At the DFT-r2SCAN level, Y6UO12 (R-3) shows a net magnetization of 0.00 Bohr magnetons per atom.